missing O atom near the interface of amorphous SiO2 with amorphous InGaZnO4, 1.2 Å into the amorphous InGaZnO4 from interface 2, at a site bonded to 3 In
functional: HISS
remark: one site in one model; one charge is only metastable; the glass itself may hold the carrier; an unsure charge correction; the same calculation in HSE06 missed its lab check
0/-1 trap level above the valence band edge of amorphous InGaZnO4: 4.28 eV

an O vacancy near the interface of amorphous Al2O3 on amorphous InGaZnO4, 0.4 Å into the amorphous Al2O3 from interface 2, at a site bonded to 2 Al + 2 In
functional: r2SCAN meta-GGA
remark: one site in one model; one charge is only metastable; the same calculation in HSE06 missed its lab check
+1/0 trap level above the valence band edge of amorphous InGaZnO4: 1.67 eV

hydrogen interstitial close to the amorphous HfO2/amorphous InGaZnO4 interface, 0.5 Å into the amorphous HfO2 from interface 1, bonded to 1 O at charge +1, bonded to 1 In + 1 Zn at charge -1
functional: TASK
remark: one site in one model; one charge is only metastable; the same calculation in HSE06 missed its lab check
+1/-1 trap level above the valence band edge of amorphous InGaZnO4: 3.01 eV